DFT results

Calculations on Pt2Ni2GeSi3 (space group Pm, No. 6) (at a pressure of 7.5 GPa) with PBEsol yield a volume of 13.2 Å³ per atom.
With HSE06, we obtain for La4N2Se3 (space group Pnnm, No. 58) a calculated band gap of 1.93 eV.
With PBEsol, we obtain for Mn4WVHf2 (space group R-3m, No. 166) a density of 12.42 g/cm³, a mean distance to the nearest neighbour of 2.584 Å, a lattice constant a of 4.250 Å, a lattice constant c of 20.81 Å and a mean distance from the Hf site to its 14 nearest neighbours of 2.775 Å.
Calculations on Ba2SrNiP3 (space group Cmce) with PBE yield a formation energy of -0.85 eV per atom.
Calculations on Co2MoSi3 (space group Pmc21) with PBE yield a calculated gap between filled and empty bands at the mesh's k-points, which can be wider than the band gap (0 if under 0.1 eV) of 0.00 eV.
With PBE, we obtain for ordered In0.5Al0.5N (space group P-6m2, No. 187) a calculated smallest direct gap of 1.169 eV. When In0.5Al0.5N (alloy, wurtzite, P63mc) is measured, the optical gap is 2.56 eV (film, sputtered on sapphire, degenerate n-type 10^20-10^21 cm-3, Burstein-Moss shifted).
Calculations on Mg6O5S (space group P2/m, No. 10) (-2.25% uniaxial deformation along [010], cell otherwise fixed) with PBEsol (remark: doubtful) yield a hole mass (harmonic mean over directions) of 0.522 m_e.
With LDA, we obtain for HgCdPF (space group P-6m2, No. 187) a volume of 20.3 Å³ per atom.